{"formula": "O interstitial at the (111) twin boundary of MnP-type NiSi", "case": "solute coverage of 0.88 nm⁻²", "xc": "RPBE", "remark": "not checked against measurements", "most-stable-site segregation energy, bulk NiSi same-site reference, negative when bound [eV]": -1.77}